With r2SCAN+rVV10, we obtain for Fr₂VSe₃ in Cmcm, orthorhombic an avg. Bader vol. (Fr) of 42.8 Å³, an avg. Bader vol. (V) of 10.9 Å³ and an avg. Bader vol. (Se) of 37.5 Å³. With DFT-r2SCAN, we obtain for monoclinic RbYW₂O₈ an avg. Bader vol. (Rb) of 22.4 Å³, an avg. Bader vol. (Y) of 12.3 Å³, an avg. Bader vol. (W) of 9.1 Å³ and an avg. Bader vol. (O) of 13.4 Å³. With DFT-r2SCAN, we obtain for Ca2PdScO6 in P21/c an avg. Bader vol. (Ca) of 11.5 Å³, an avg. Bader vol. (Pd) of 10.2 Å³, an avg. Bader vol. (Sc) of 8.1 Å³ and an avg. Bader vol. (O) of 12.9 Å³. Calculations on Rb4OICl in Cmcm with r2SCAN+rVV10 yield an avg. Bader vol. (Rb) of 29.3 Å³, an avg. Bader vol. (O) of 19.6 Å³, an avg. Bader vol. (I) of 59.6 Å³ and an avg. Bader vol. (Cl) of 45.0 Å³. With DFT-r2SCAN, we obtain for NbFeB3 in Cmcm an avg. Bader vol. (Nb) of 10.9 Å³, an avg. Bader vol. (Fe) of 9.5 Å³ and an avg. Bader vol. (B) of 7.9 Å³. Calculations on KAsO₃ (potassium metaarsenate) in P2₁2₁2₁, orthorhombic with DFT-r2SCAN yield an avg. Bader vol. (K) of 20.9 Å³, an avg. Bader vol. (As) of 8.3 Å³ and an avg. Bader vol. (O) of 18.8 Å³. Calculations on Ba₃In₂F₁₂ in P4/mbm, tetragonal with DFT-r2SCAN yield an avg. Bader vol. (Ba) of 23.0 Å³, an avg. Bader vol. (In) of 10.7 Å³ and an avg. Bader vol. (F) of 13.7 Å³. Calculations on W2Cr in Cmcm with DFT-r2SCAN yield an avg. Bader vol. (W) of 16.3 Å³ and an avg. Bader vol. (Cr) of 10.9 Å³. Calculations on LaPt₅Si₂ in Immm, orthorhombic with DFT-r2SCAN yield an avg. Bader vol. (La) of 19.8 Å³, an avg. Bader vol. (Pt) of 19.7 Å³ and an avg. Bader vol. (Si) of 9.1 Å³. Calculations on Mn₂Pd₅Ge in Pbam, orthorhombic with DFT-r2SCAN yield an avg. Bader vol. (Mn) of 10.8 Å³, an avg. Bader vol. (Pd) of 16.7 Å³ and an avg. Bader vol. (Ge) of 13.5 Å³. Calculations on Ta3W in Immm with DFT-r2SCAN yield an avg. Bader vol. (Ta) of 16.6 Å³ and an avg. Bader vol. (W) of 19.9 Å³. With r2SCAN+U, we obtain for Cs₂MnO₄ (cesium manganate) in Pnma, orthorhombic an avg. Bader vol. (Cs) of 34.4 Å³, an avg. Bader vol. (Mn) of 7.3 Å³ and an avg. Bader vol. (O) of 17.9 Å³. Calculations on Y₂TiPt₄Ge₃ in P4̄m2, tetragonal with DFT-r2SCAN yield an avg. Bader vol. (Y) of 15.3 Å³, an avg. Bader vol. (Ti) of 10.4 Å³, an avg. Bader vol. (Pt) of 23.6 Å³ and an avg. Bader vol. (Ge) of 16.1 Å³. Calculations on Mg₃AuBi in P2₁/m, monoclinic with DFT-r2SCAN yield an avg. Bader vol. (Mg) of 8.0 Å³, an avg. Bader vol. (Au) of 37.5 Å³ and an avg. Bader vol. (Bi) of 55.1 Å³. With r2SCAN+rVV10, we obtain for Cs₂Ag₂BaI₆ in C2/m, monoclinic an avg. Bader vol. (Cs) of 43.8 Å³, an avg. Bader vol. (Ag) of 24.9 Å³, an avg. Bader vol. (Ba) of 29.4 Å³ and an avg. Bader vol. (I) of 56.4 Å³. Calculations on ordered CuTe₀.₂₅Se₀.₇₅ in Pmn2₁, orthorhombic with DFT-r2SCAN yield an avg. Bader vol. (Cu) of 14.7 Å³, an avg. Bader vol. (Te) of 31.9 Å³ and an avg. Bader vol. (Se) of 26.3 Å³. With DFT-r2SCAN, we obtain for LaTiSn₃ in P6₃/mmc, hexagonal an avg. Bader vol. (La) of 24.3 Å³, an avg. Bader vol. (Ti) of 12.5 Å³ and an avg. Bader vol. (Sn) of 30.4 Å³. With r2SCAN+rVV10, we obtain for C₈H₁₂ClN₃O in P1̄, triclinic an avg. Bader vol. (C) of 9.3 Å³, an avg. Bader vol. (H) of 4.8 Å³, an avg. Bader vol. (O) of 13.7 Å³, an avg. Bader vol. (N) of 15.4 Å³ and an avg. Bader vol. (Cl) of 33.7 Å³. Calculations on UI₃Cl in C2/m, monoclinic with r2SCAN+rVV10 yield an avg. Bader vol. (U) of 21.2 Å³, an avg. Bader vol. (I) of 45.5 Å³ and an avg. Bader vol. (Cl) of 33.8 Å³. Calculations on LaBi3 in Cmcm with r2SCAN+rVV10 yield an avg. Bader vol. (La) of 24.5 Å³ and an avg. Bader vol. (Bi) of 35.0 Å³. Calculations on Hg₄OF₆ in P6₃mc, hexagonal with DFT-r2SCAN yield an avg. Bader vol. (Hg) of 17.6 Å³, an avg. Bader vol. (O) of 10.2 Å³ and an avg. Bader vol. (F) of 12.9 Å³. Calculations on C₁₃H₂₃BN₂ in P2₁, monoclinic with r2SCAN+rVV10 yield an avg. Bader vol. (C) of 8.7 Å³, an avg. Bader vol. (H) of 6.5 Å³, an avg. Bader vol. (B) of 2.6 Å³ and an avg. Bader vol. (N) of 11.1 Å³. With DFT-r2SCAN, we obtain for NaLi₆SbO₆ in R3̄m, rhombohedral an avg. Bader vol. (Na) of 10.0 Å³, an avg. Bader vol. (Li) of 2.9 Å³, an avg. Bader vol. (Sb) of 9.1 Å³ and an avg. Bader vol. (O) of 16.7 Å³. Calculations on Ba3Bi4O in P21/c with r2SCAN+rVV10 yield an avg. Bader vol. (Ba) of 29.7 Å³, an avg. Bader vol. (Bi) of 44.2 Å³ and an avg. Bader vol. (O) of 18.4 Å³. Calculations on Sr2ZnSn3 in Cm with DFT-r2SCAN yield an avg. Bader vol. (Sr) of 21.7 Å³, an avg. Bader vol. (Zn) of 25.1 Å³ and an avg. Bader vol. (Sn) of 38.2 Å³. Calculations on K₂Mn₃S₄ in P2/c, monoclinic with DFT-r2SCAN yield an avg. Bader vol. (K) of 21.6 Å³, an avg. Bader vol. (Mn) of 13.3 Å³ and an avg. Bader vol. (S) of 32.0 Å³. With DFT-r2SCAN, we obtain for Sr2Cu3AgGa4 in P-4m2 an avg. Bader vol. (Sr) of 18.5 Å³, an avg. Bader vol. (Cu) of 18.5 Å³, an avg. Bader vol. (Ag) of 22.2 Å³ and an avg. Bader vol. (Ga) of 19.9 Å³. Calculations on HfTa₂B₆ in P6/mmm, hexagonal with DFT-r2SCAN yield an avg. Bader vol. (Hf) of 10.8 Å³, an avg. Bader vol. (Ta) of 11.7 Å³ and an avg. Bader vol. (B) of 8.3 Å³. Calculations on Y₂Ni₃PdAs₄ in P4̄m2, tetragonal with DFT-r2SCAN yield an avg. Bader vol. (Y) of 15.3 Å³, an avg. Bader vol. (Ni) of 13.3 Å³, an avg. Bader vol. (Pd) of 18.1 Å³ and an avg. Bader vol. (As) of 19.3 Å³. Calculations on CdZnO2 in Pna21 with DFT-r2SCAN yield an avg. Bader vol. (Cd) of 16.8 Å³, an avg. Bader vol. (Zn) of 10.8 Å³ and an avg. Bader vol. (O) of 13.9 Å³. With DFT-r2SCAN, we obtain for Y3Ga4 in Cmcm an avg. Bader vol. (Y) of 17.6 Å³ and an avg. Bader vol. (Ga) of 25.7 Å³. With DFT-r2SCAN, we obtain for ZrCo₄Si₂ in P4₂/mnm, tetragonal an avg. Bader vol. (Zr) of 13.3 Å³, an avg. Bader vol. (Co) of 11.8 Å³ and an avg. Bader vol. (Si) of 14.0 Å³.